Simulation summary

[HSE] α′-calcium borohydride (space group I-42d): calculated band gap E_g = 6.6 eV
[r²SCAN] YBi2O4Br (space group P4/mmm): formation energy per atom = -2.2 eV/atom